* polar orthorhombic ZrO₂ (space group 29) with cation-site Sr at 3.12% and compensating O vacancies on 1.56% of the O sublattice, (111) epitaxial film, -2% biaxial strain, alloy modeled by one Zr₃₁SrO₆₃ SQS: r2SCAN+rVV10 effective coordination number of Sr 6.3, mean bond length of Sr 2.430 Å, effective coordination number of Zr 6.7, mean bond length of Zr 2.130 Å, effective coordination number of O 3.4, mean bond length of O 2.131 Å
* polar orthorhombic Hf₀.₅Zr₀.₅O₂ (space group 29) with cation-site Sr at 3.12% and compensating O vacancies on 1.56% of the O sublattice, (001) epitaxial film, +1% biaxial strain, alloy modeled by one Zr₁₆Hf₁₅SrO₆₃ SQS: r2SCAN+rVV10 effective coordination number of Sr 6.3, mean bond length of Sr 2.451 Å, effective coordination number of Hf 6.6, mean bond length of Hf 2.135 Å, effective coordination number of Zr 6.6, mean bond length of Zr 2.149 Å